DFT results

Task: estimate the HSE06 result for ZnIn2SnO6 (Ibca).
Answer: energy of formation -1.60 eV per atom

Task: estimate the r²SCAN result for Mn5GeSi2 (Amm2).
Answer: energy of formation -0.31 eV per atom